We ran r2SCAN meta-GGA on the complex formed by an Al vacancy defect and a H interstitial in wurtzite AlN (charge -1, C1 but nearly Cs symmetry, local vibrational mode: the highest of 3, mainly a stretch of N-H) and found that its anharmonic fundamental wavenumber (along this mode alone) is 3103 cm-1, its anharmonic first-overtone wavenumber is 6032 cm-1, its anharmonic fundamental wavenumber (with D in place of H) is 2299 cm-1, its anharmonic H/D wavenumber ratio is 1.350 and its anharmonic change of the wavenumber (from the harmonic one) is -5.2 %.
We ran TASK on a Si vacancy holding 2 added H near the interface of SiO₂ on Si₀.₇₅Ge₀.₂₅(001) with the in-plane lattice of Si (0.9 Å into the Si0.75Ge0.25 from interface 1) (remark: one site in one model; one charge is only metastable; includes a wider rearrangement of the stack; the same calculation in HSE06 missed its lab check) and found that its transition level above valence band of Si0.75Ge0.25 (+1/0) is -1.77 eV.
When a Cl atom (in Cl5Si2; bonded to Si, and to Al of the surface) of reacted Si2Cl6 (split into Cl5Si2 (on Al) and Cl (on Al)) on Al(111) (clean surface) (coverage 0.91 per nm²) is calculated with r2SCAN+rVV10 (remark: other products may be lower), the bond length Cl-Si is 2.19 Å, the bond length Cl-Al (to the surface) is 2.61 Å and the height above the adsorbate-free surface's top heavy atom is 2.7 Å.
When an N atom (in C6H18N3Si; bonded to 2 C and Si) of reacted SiH(NMe2)3 (split into C6H18N3Si (on N and Si) and H (on N)) on bare β-Si3N4(0001) (coverage 0.67 per nm²) is calculated with r2SCAN ΔSCF on r2SCAN+rVV10 geometries (remark: not checked against measurements; the surface is metastable, as it has a lower form; other products may be lower), the core-level N 1s binding-energy shift (relative to N bonded to 2 C and Si in gaseous SiH(NMe2)3) is 0.10 eV, the initial-state part of the N 1s shift (relative to N bonded to 2 C and Si in gaseous SiH(NMe2)3) is 1.38 eV and the final-state (screening) part of the N 1s shift (relative to N bonded to 2 C and Si in gaseous SiH(NMe2)3) is -1.28 eV.
When H substituted for one N atom in the top plane of the N-terminated ε-TaN(10-11) surface (H sits at the side of the vacancy, whose formation is included) is calculated with BEEF-vdW on rescaled rev-vdW-DF2 geometries (remark: the same calculation in rev-vdW-DF2 missed its lab check on pure metals), the substitution energy (H taken from gaseous ½ H2, N returned to gaseous NH3 minus 3/2 H2) is 1.47 eV and the segregation energy (from the like site 4.8 Å deep, negative if this site is favored) is -1.38 eV.
When the surface reaction HF(a) → F(a) + H(a) over Si-terminated Mo₃Si(110) precovered by F at 17.7 per nm² (1.35 nm² cell) is calculated with rev-vdW-DF2 (remark: this method missed its lab check on clean surfaces' barriers; the surface itself rearranges; the layer rearranges into a higher form than its reference, and a lower one may exist; the barrier may be too high, as the path starts above the reactants' lowest state), the reverse activation barrier from the separately adsorbed products is 1.64 eV.
We ran r2SCAN meta-GGA on a Zn atom (neighbours O at 1.98, 1.98 and 2.00 Å; H at 1.62 Å; nearest metal Zn at 2.71 Å; 1.62 Å from the defect) at an O vacancy with one H 2.9 Å away (charge 0; as H on metal; the missing O was bonded to 3 In; the metals nearest to the vacant site are In at 2.1 Å, In at 2.5 Å, In at 2.6 Å, Ga at 2.7 Å and Ga at 3.1 Å) in amorphous In-Ga-Zn-O (In:Ga:Zn = 2:1:3) (remark: a learned potential made the glass; the structure isn't a minimum in HSE06; it may ionize in a larger cell; this form is never the stable one in HSE06) and found that its net s spin on the atom (in its PAW sphere) is 0.002 electrons, its net p spin on the atom (in its PAW sphere) is 0.005 electrons and its net d spin on the atom (in its PAW sphere) is 0.002 electrons.
We ran rev-vdW-DF2 on r2SCAN+rVV10 geometries on one NH3 molecule in amorphous GeO2 (at one cell's bottleneck, in a ring of 7 Ge and 7 O atoms, centred 1.79 Å from the nearest atom of the undisturbed glass, closest contact H to O 1.69 Å) (remark: not checked against measurements; a learned potential made the glass; a lower path may be missing) and found that its barrier to permeation (highest point of the easiest path through the glass, relative to the free gas) is 0.35 eV and its barrier to diffusion (highest point of the easiest path through the glass, relative to the lowest site) is 1.49 eV.
When a Zn atom (bonded to 4 O; 3.49 Å from the defect) at interstitial H (charge -1; as a hydroxyl; nearest metals Ga at 2.5 Å, In at 2.7 Å, Ga at 2.9 Å, In at 2.9 Å and Ga at 3.1 Å) in amorphous In-Ga-Zn-O (In:Ga:Zn = 2:3:1) is calculated with HSE06 on r2SCAN geometries (remark: such values missed their lab check; a learned potential made the glass; metals trap two of the electrons, and in HSE06 such forms are almost never as stable as charge +1), the quadrupole coupling C_Q of ⁶⁷Zn is 22.8 MHz.
We ran HSE06 hybrid DFT on the complex formed by a La-for-Hf substitution and a H interstitial in orthorhombic HfO₂ (space group Pca2₁, No. 29) (charge -1, spin 1/2, about C1 symmetry, nucleus: O with 1 H at 1.61 Å, 2 Hf at 2.03 to 2.09 Å and 1 La at 2.26 Å, 1.61 Å from the atom with the most spin) (remark: this charge is never the stable one; the electron may be partly the host's own) and found that its net p spin on the atom (in its PAW sphere) is 0.211 electrons.
When a Se-for-Sb substitution in cubic ordered AlSb₀.₁₂₅As₀.₈₇₅ (space group F-43m, No. 216) (an ordered alloy) is calculated with r2SCAN meta-GGA, the Bader charge of the Se atom (defect charge +1) is -1.61 e.
When the clean Σ9 (221)[1-10] symmetric tilt boundary of fcc Au (pulled along its normal at 0 K with the lateral lattice held, 76-site bicrystal 5.8 Å across at its narrowest with boundaries 13 Å apart, 450 eV cutoff) is calculated with DFT (PBEsol) (remark: not checked against measurements; usually a few % past an instability), the ideal tensile strength (the highest normal stress) is 14.0 GPa.
We ran RPBE on a single W adatom on one layer of pseudomorphic Ir on Cu(111) (remark: the same calculation in r2SCAN+rVV10 missed its lab check on metal adatoms; the adatom is metastable, as it's lower once it enters or rearranges the surface; the adatom is partly embedded, or the surface buckles under it; the added element's arrangement is assumed) and found that its adsorption energy from the free atom (negative if bound) is -6.112 eV.
We ran r2SCAN+rVV10//rev-vdW-DF2 on CH2CHCH adsorbed on Al/Rh-terminated RhAl(110) precovered with 5.9 Al(CH3) per nm² (1.01 nm² cell) (remark: the same calculation in rev-vdW-DF2 missed its lab check on clean surfaces; the layer rearranges into a higher form than its reference, and a lower one may exist; an adsorbed state may be short-lived) and found that its formation energy (against CH4(g) and H2(g)) is 5.21 eV and its change in adsorption energy from the clean surface (positive if weaker) is 1.76 eV.
When a near-interface As dangling bond with two As-Ga back bonds in Al₂O₃/As-terminated GaAs(001) (0.7 Å into the GaAs from interface 1, the upper As-terminated (001) face of GaAs against Al2O3, total charge 0, reaction: As-H + H′2 → As-H′ + HH′) is calculated with r2SCAN+rVV10 (remark: one path at one site in one model; an end point may not be fully relaxed; not checked against measurements), the energy of the initial state relative to the neutral passivated site alone and H2 in the gas is 0.28 eV.
When H interstitial in amorphous In-Ti-O (In:Ti = 5:1) is calculated with HSE06 (relaxed in HSE06) + transition-state theory with r2SCAN prefactors (remark: a learned potential made the glass; the activation energy is too high, to judge by measurements on In-Ga-Zn oxides), the standard deviation over samples of the activation energy of the defect's diffusivity (charge +1, 100 to 400 °C) is 0.18 eV.
When a substitutional S dopant in diamond cubic Si (charge +2, Td symmetry) is calculated with HSE06 at r2SCAN's lattice, the mean distance from S to 4 Si neighbours (for the defect's S, 64-site cell, one k-point) is 2.426 Å.
When the gas-phase dissociative ionization e⁻ + TiH(iPr)3 → Ti(iPr)3⁺ (rearranged) + H + 2 e⁻ is calculated with r2SCAN-D4//ωB97X-D3(BJ) (remark: not checked against measurements), the thermochemical threshold energy at 0 K is 7.92 eV.
When acetic acid adsorbed on GaN(10-10), with one OH on each top Ga and one H on each top N (coverage 1.01 per nm², intact) is calculated with ωB97M-V//r2SCAN+rVV10 (remark: not checked against measurements), the adsorption energy (negative if bound) is -0.94 eV.
When the etch reaction NiF2(s) + HBr(g) → NiFBr(g) + HF(g) of bulk NiF2 (space group P42/mnm) is calculated with RPBE//r2SCAN+rVV10 (remark: only r2SCAN+rVV10 has a lab check's verdict), the overall reaction energy per atom removed is 0.84 eV.
We ran ωB97M-V/SMD//B3LYP-D4 on cleavage of the Si–C bond in SiF₃-CH₃, a molecular model of low-k organosilicate glass, by the OH⁻ ion in water (1 further explicit water, etchant at 1 mol/L, associative path) (remark: this method missed its lab check; with so few waters the separated reactants lie too high, so the etchant seems too reactive) and found that its electronic energy of the reactant complex relative to the separated reactants is -11.6 kJ/mol.
We ran DFT-LDA on oxygen-deficient Y-doped rutile TiO₂ (2 Ti-site Y and 1 O vacancy in 8 f.u.) (lowest arrangement found, (101) film clamped to the lattice of RuO2, space group P1) (remark: not checked against measurements; the rutile cell is partly reconstructed; the film keeps a shear from its dopants' order) and found that its strain imposed on the film's plane through the basal lattice constant (positive if tensile) is -5.65 % and its strain imposed on the film's plane through lattice constant c (positive if tensile) is -0.73 %.
When the reaction Al(Me-amd)* → Al* + Me-amd* on Al-terminated Ni2Al3(10-11) (Me-amd: N,N'-dimethylacetamidinate) is calculated with rev-vdW-DF2 (remark: this method puts whole depositions too far uphill), the reaction energy (each species adsorbed separately) is -0.45 eV.
When a C atom (in CH3; bonded to 3 H, and to 3 W of the surface) of the adsorbed product of the step GaMe3 → GaMe2* + Me* on bare W(110) (coverage 0.88 per nm²) is calculated with PBEsol ΔSCF on r2SCAN+rVV10 geometries (remark: its lab check passed, but had no case like this; the product may have lower forms), the core-level C 1s binding energy (from the Fermi level, calibrated to one measured line) is 284.56 eV.
We ran RPBE on Co substituting for W at the coincidence interface of tetragonal WSi2(110) with Ti-terminated TiN(111) (one solute atom per 0.71 nm², matched at 4:9 surface cells, rotated by 0.2°, TiN strained by 1.2% and 0.4%) (remark: the same calculation in r2SCAN missed its lab check; an idealized interface, with no sites tried inside the TiN; the conductor would break within itself first) and found that its Rice-Wang change in the work of separation per solute atom (negative if embrittling) (solute on the WSi2 fracture surface) is -0.56 eV.
When an In atom (bonded to 5 O; to 6 O without the defect; 3.95 Å from the defect) at interstitial H (charge +1; as a hydroxyl; nearest metals Ga at 2.4 Å, In at 2.6 Å, In at 2.8 Å, In at 2.9 Å and Zn at 3.2 Å) in amorphous In-Ga-Zn-O (In:Ga:Zn = 10:1:1) is calculated with LAK on r2SCAN geometries (remark: such values missed their lab check, which had only other elements; a learned potential made the glass; includes a lasting rearrangement of the glass), the quadrupole coupling C_Q of ¹¹⁵In is 155 MHz.
When Cl-adsorbed In₀.₅Ga₀.₅As(110) (θ = 12.3 Cl/nm², initially adsorbate-free surface) (1.46 nm² cell) is calculated with r2SCAN+rVV10 (remark: a rebuilt layer, which a real surface needn't reach; the alloy is an ordered stand-in), the number of broken back bonds in the cell is 21.
When the reaction MoOCl₄ + CH₃C(O)OH → MoO(CH₃C(O)O)Cl₃ + HCl in the gas phase is calculated with r2SCAN-D4//ωB97X-D3(BJ) (remark: the same calculation in ωB97M-V missed its lab check on transition metals' reaction enthalpies), the reaction enthalpy at 298 K is -11.7 kJ/mol.
When the complex formed by an Ag-for-Zn substitution and a Na-for-Zn substitution in wurtzite OZn (charge -1, spin 1/2, about Cs symmetry, nucleus: Ag with 4 O at 2.02 to 2.26 Å, part of the defect and with the most spin) is calculated with HSE06 hybrid DFT (remark: transition-metal guests' couplings missed their lab check; sensitive to the k-mesh; rough, as it's sensitive to the k-mesh; the orbital term is left out, and may be large), the principal ¹⁰⁷Ag hyperfine value (smallest in size) is -37.2 MHz, the principal ¹⁰⁷Ag hyperfine value (middle in size) is 46.1 MHz, the principal ¹⁰⁷Ag hyperfine value (largest in size) is 54.3 MHz and the core-polarization part of the isotropic ¹⁰⁷Ag hyperfine coupling is 15.2 MHz.
When cyclo[C(CH₃)(SiI₂)CHCHCHCH]* → (MeCp)* + SiI₂* on the Sc/Si-terminated ScSi(010) surface (c < a < b setting) is calculated with r2SCAN+rVV10//rev-vdW-DF2 (remark: the same calculation in rev-vdW-DF2 missed its lab check; a pose with a barely broken bond is lower; the path may rise further; only an estimate, as no saddle converged; a reactant or product has no intact minimum; further bonds break past the saddle), the activation barrier from the adsorbed reactant is 0.36 eV.
We ran r2SCAN ΔSCF on the complex formed by a substitutional C dopant and a substitutional In dopant in diamond-cubic Ge (space group Fd-3m, No. 227) (at the measured lattice, charge -1, atom: Ge with 1 C at 2.05 Å and 3 Ge at 2.48 to 2.51 Å, 2.1 Å from the defect) (remark: such values missed their lab check; one k-point can split like atoms by about 0.3 eV) and found that its core-level Ge 2p binding-energy shift (relative to the perfect crystal) is 0.11 eV, its initial-state part of the Ge 2p shift (relative to the perfect crystal) is 0.03 eV and its final-state (screening) part of the Ge 2p shift (relative to the perfect crystal) is 0.08 eV.
When an ordered monolayer of the carboxylic acid C5H10O2 (R-COOH → RCOO* + H*, R = butyl, H* on a surface anion) on bare rutile SnO2(110) (3.11 molecules per nm², 2 per cell) is calculated with r2SCAN+rVV10 on rev-vdW-DF2 geometries (remark: not checked against measurements; sensitive to the slab's thickness), the reaction energy per molecule (from the uncoated surface and the gas, negative if favourable) is -2.96 eV.